Calculated properties

compound & symmetry & case & theory & remark & formation enthalpy [eV] \\
\hline
K$_{2}$SrNiN$_{6}$O$_{12}$ & Fm-3 & neutral Va$_{\mathrm{N}}$, 44 atoms per supercell, pure elements as reference & r2SCAN & - & 1.20 \\
Ti$_{2}$CoCu & P4mm & neutral Va$_{\mathrm{Ti}}$ (site 3 of 6), 48 atoms per supercell, pure elements as reference & PET-OMat-S (machine-learned potential) & - & 2.87 \\
YTe$_{2}$ & P4/nmm & neutral N$_{\mathrm{i}}$, supercell of 24 atoms, under yttrium-rich conditions & r2SCAN+rVV10 & doubtful & 3.79 \\
LaY$_{3}$O$_{6}$ & R3 & neutral Li$_{\mathrm{i}}$, 30 atoms per supercell, pure elements as reference & r2SCAN & - & 1.60 \\
La$_{3}$Rh$_{2}$In$_{3}$ & P-1 & neutral Va$_{\mathrm{In}}$ (3-fold site), 32 atoms per supercell, pure elements as reference & PET-OMat-S (machine-learned potential) & - & 2.07 \\
NbCo$_{3}$ & P3m1 & neutral Va$_{\mathrm{Co}}$ (site 2 of 5), supercell of 36 atoms, under cobalt-rich conditions & MACE-MPA-0 (machine-learned potential) & not the ground state & 2.02 \\
In2GaAl3As6 & P31m & neutral H interstitial, 36-atom cell, from the pure elements & r2SCAN & doubtful & 2.02 \\
PbZrO3 & P21/c & neutral O interstitial, 40-atom cell, from the pure elements & r2SCAN+rVV10 & - & 0.73 \\
MgSnSi$_{2}$O$_{6}$ & C2/c & neutral Mg$_{\mathrm{Sn}}$, 60 atoms per supercell, pure elements as reference & MACE-MPA-0 (machine-learned potential) & - & -2.70 \\
Mg$_{2}$TaPd$_{9}$ & P4/mmm & neutral Va$_{\mathrm{Pd}}$ (site 3 of 4), 24 atoms per supercell, pure elements as reference & PBEsol & - & 1.71 \\
ZrCu$_{5}$Al$_{7}$ & C2 & neutral Al$_{\mathrm{Cu}}$ (next to 6 Al and 4 Cu), 26 atoms per supercell, pure elements as reference & r2SCAN & - & 0.61 \\
Cs2Ca2PAs & P4mm & neutral Cs vacancy (next to 2 As, 4 Ca, 4 Cs and 4 P), 48-atom cell, from the pure elements & LDA & doubtful: it includes the strain energy of another functional's geometry & 2.51 \\
PtGeTe & Pca2$_{1}$ & neutral Va$_{\mathrm{Te}}$, 24 atoms per supercell, pure elements as reference & AM05 & doubtful: it includes the strain energy of another functional's geometry & 2.30 \\
Hf2TiS5Se & - & neutral Se-on-S antisite (site 2 of 5) in a sheet, 27-atom cell, from the pure elements & r2SCAN & - & 0.42 \\
YNi$_{4}$Ga$_{6}$ & P-6m2 & neutral Va$_{\mathrm{Ni}}$ (8-fold site), 33 atoms per supercell, pure elements as reference & r2SCAN & - & 1.21 \\
TiNbGaC & P-3m1 & neutral Va$_{\mathrm{C}}$ (next to 6 Nb), 32 atoms per supercell, pure elements as reference & PET-OMat-S (machine-learned potential) & - & 2.39 \\
Ti$_{6}$GeSi$_{2}$ & P31m & neutral Va$_{\mathrm{Ge}}$, 54 atoms per supercell, pure elements as reference & LDA & doubtful: it includes the strain energy of another functional's geometry & 3.27 \\
In$_{3}$AlP$_{2}$As$_{2}$ & C2 & neutral P$_{\mathrm{In}}$ (site 2 of 2), 32 atoms per supercell, pure elements as reference & r2SCAN & - & 2.70 \\
Ba$_{2}$Rh & P-3m1 & neutral Va$_{\mathrm{Rh}}$, supercell of 27 atoms, under barium-rich conditions & r2SCAN & - & -0.83 \\
TiCrCo$_{2}$ & P4/mmm & neutral Co$_{\mathrm{Ti}}$, 32 atoms per supercell, pure elements as reference & PBEsol & - & 1.62 \\
La$_{3}$Ir$_{3}$Ga$_{2}$ & P2$_{1}$/m & neutral Ga$_{\mathrm{Ir}}$ (8-fold site), 32 atoms per supercell, pure elements as reference & SOGGA & doubtful: it includes the strain energy of another functional's geometry & 0.17 \\
Ca$_{2}$Cu$_{4}$ZnGe$_{3}$ & P-4m2 & neutral Ge$_{\mathrm{Ca}}$, 30 atoms per supercell, pure elements as reference & r2SCAN+rVV10 & - & 3.36 \\
Sc$_{2}$PAs & R-3m & neutral Va$_{\mathrm{As}}$, 28 atoms per supercell, pure elements as reference & PBEsol & - & 2.84 \\
KCuH$_{2}$ & I-42d & neutral Va$_{\mathrm{K}}$, 32 atoms per supercell, pure elements as reference & AM05 & doubtful: it includes the strain energy of another functional's geometry & 1.44 \\